Calculated properties

With BLYP, we obtain for cubic scandium trifluoride an elastic stiffness coefficient c33 of 225 GPa, an elastic stiffness coefficient c44 of 19.1 GPa and an elastic stiffness coefficient c66 of 19.1 GPa.